| compound | symmetry | observed | functional | result |
|---|---|---|---|---|
| cubic Co₇Mn₄As₆ | Im3̄m | - | r²SCAN | local magnetic moment on Mn 4.06 μ_B; local magnetic moment on As -0.03 μ_B |
| monoclinic indium sesquitelluride | Cm | In2Te3 (F-43m): cohesive energy = 2.72 eV per atom (heats of formation), formation enthalpy = -192 kJ/mol; In2Te3 (α, sphalerite, F-43m): density = 5.79 g/cm³ | r2SCAN+rVV10 | E_above_hull 39 meV/atom; cohesive energy Ec 2.94 eV/atom; ρ 6.14 g cm⁻³; formation enthalpy with spin-orbit coupling -0.377 eV/atom |
| DyCu3Ga2 | P6/mmm | - | r²SCAN | resistivity × MFP, worst axis 12.5 ×10⁻¹⁶ Ω m² |
| triclinic C₁₀H₁₆N₄O₂ | P1̄ | - | r2SCAN+rVV10 | electron effective mass for density of states calculations 14 m0; effective conduction band density of states (300 K) 1.3e+21 cm⁻³; energy separation to the next conduction band 0.04 eV; hole mass 14 m0; hole DOS effective mass 11 m0; effective density of states at the valence band edge at room temperature 9.2e+20 cm⁻³ |
| Ba2PdCu3Sn4 | P-4m2 | - | r²SCAN | volume-normalised absorption cross-section of a small spherical particle in water over 400–700 nm 25 μm²/μm³; volume-normalised absorption cross-section of a small spherical particle in water over 700–1350 nm 5.9 μm²/μm³ |
| monoclinic Ba₄Ge₅Si₂ | P2/m | - | r²SCAN | barium 5d density of states at the Fermi energy per eV per barium atom 0.43; germanium 4s density of states at the Fermi energy per eV per germanium atom 0.043; germanium 4p density of states at the Fermi energy per eV per germanium atom 0.30; silicon 3p density of states at the Fermi energy per eV per silicon atom 0.25 |
| orthorhombic AlBiSe₃ | Ama2 | - | r2SCAN + spin-orbit coupling | spin-splitting energy ΔE (VB) 77 meV; spin splitting of the conduction band 63 meV; conduction band spin splitting parameter αc 0.73 eV Å |
| triclinic C₂₄H₂₀FeN₁₀O₂ | P1̄ | - | r2SCAN+rVV10 | ΔHf 0.0 eV/atom |
| monoclinic C₄H₅AgN₄O₃ | P2₁ | - | r2SCAN+rVV10 | avg. Bader vol. (Ag) 21.0 Å^3; avg. Bader vol. (C) 8.3 Å^3; avg. Bader vol. (O) 15.0 Å^3; avg. Bader vol. (N) 11.7 Å^3; avg. Bader vol. (H) 4.4 Å^3 |
| triclinic C₄H₇NO₆P₂S₂ | P1̄ | - | r2SCAN+rVV10 | average net Bader charge per C atom -0.22 e; average net Bader charge per H atom 0.44 e; average net Bader charge per P atom 3.68 e; average net Bader charge per O atom -1.50 e; average net Bader charge per N atom -1.35 e; average net Bader charge per S atom 0.39 e |
| orthorhombic MgSi | Cmcm | - | r²SCAN | volume-normalised absorption cross-section of a small spherical particle in water over 400–700 nm 8.5 μm²/μm³; volume-normalised absorption cross-section of a small spherical particle in water over 700–1350 nm 11 μm²/μm³ |
| monoclinic Ga₂Zn₃Ca | C2/m | - | r²SCAN | calcium 3d density of states at the Fermi energy per eV per calcium atom 0.29; zinc 3d density of states at the Fermi energy per eV per zinc atom 0.010; gallium 4s density of states at the Fermi energy per eV per gallium atom 0.027; gallium 4p density of states at the Fermi energy per eV per gallium atom 0.46 |
| triclinic (NH₄)₂Zn(H₂P₂O₇)₂·2H₂O | P1̄ | - | r2SCAN+rVV10 | magnitude of e²qQ/h at the Zn site 8.91 MHz; Zn NQR frequency ν_NQR (highest line) 2.47 MHz |
| orthorhombic PuPbNa₂F₈ | Pmmm | - | r²SCAN | hole effective mass along the a axis 1.5 m0; b-axis hole mass mh,b 3.6 m0 |
| Sc2MgAg2 | P4/mbm | - | r²SCAN | Sc–Ag nearest-neighbor distance 2.83 Å; Mg–Ag nearest-neighbor distance 3.04 Å |
| triclinic Ta₂UOS₆Cl₆ | P1̄ | - | r2SCAN+rVV10 | local magnetic moment on U 1.71 μ_B |
| BaPtP2O7 | Pnma | - | r²SCAN | electron effective mass for density of states calculations 9.2 m0; effective conduction band density of states (300 K) 7e+20 cm⁻³; energy separation to the next conduction band 0.00 eV; hole mass 0.56 m0; hole DOS effective mass 5.5 m0; effective density of states at the valence band edge at room temperature 3.2e+20 cm⁻³ |
| orthorhombic In₄Ni₂YCa | Amm2 | - | r²SCAN | volume-normalised absorption cross-section of a small spherical particle in water over 400–700 nm 16 μm²/μm³; volume-normalised absorption cross-section of a small spherical particle in water over 700–1350 nm 6.4 μm²/μm³ |
| orthorhombic AlZn₅Sc₂ | Amm2 | - | r²SCAN | unscreened Drude ħω_p 4.63 eV; lowest of the three principal unscreened plasma energies 3.85 eV; energy of the lowest-lying plasmon 14.06 eV; localized surface plasmon resonance quality factor −ε1/ε2 at 633 nm 0.47; total solar absorptance of an opaque surface 37 %; daylight transmission at 10 nm thickness 28 % |
| orthorhombic GaBiO₃ | Pmc2₁ | - | r²SCAN | ΔHf -1.7 eV/atom |
| CaMnCoP2 | I-4m2 | - | r²SCAN | V/N 16 Å³/atom |
| monoclinic MoYCa₂O₆ | P2₁/c | - | r2SCAN+U | average net Bader charge per Ca atom 1.60 e; average net Bader charge per Y atom 2.20 e; average net Bader charge per Mo atom 2.67 e; average net Bader charge per O atom -1.35 e |
| orthorhombic VCuBaS₃ | Cmcm | - | r²SCAN | logarithmic derivative of the magnetic moment with respect to volume 0.48; bulk modulus −V(∂P/∂V) 69.1 GPa |
| monoclinic Ni₃ScP₂ | C2/m | - | r²SCAN | scandium 3d density of states at the Fermi energy per eV per scandium atom 0.54; nickel 3d density of states at the Fermi energy per eV per nickel atom 0.57; phosphorus 3p density of states at the Fermi energy per eV per phosphorus atom 0.29 |